## Sn3Si15Ge16Sb2 (space group Cm), close pair
DFT (PBE) results
interaction energy of the pair (negative for attraction): 0.063 eV

## In5GaTeSe5, atomically thin sheet
PBE0@PBE results
theoretical band gap: 2.83 eV

## Hf2CuAl3 (space group R-3m), Si substituting for Al, 1 of 12 replaced
DFT (PBE) results
density of states within about 0.4 eV of the Fermi level: 0.630 states/eV per atom

## B4N3P (space group Cm), (010) surface, 6.5 Å film
DFT (PBEsol) results
mean distance to the nearest neighbour: 1.522 Å
distance between the film's outermost nuclei: 5.962 Å
shortest distance between two atoms: 1.430 Å